| formula | space group | system | theory | result |
|---|---|---|---|---|
| ordered Sn1.5Ge0.5N | P6_3/mmc | - | SOGGA11 | DOS within ~0.4 eV of E_F 0.351 states/eV per atom |
| Ti-Pt-Bi compound Ti3Pt4Bi4 | I-42m | -2% biaxial strain in the (100) plane | GW (G0W0@HSE06) | calculated minimum direct band gap 1.383 eV |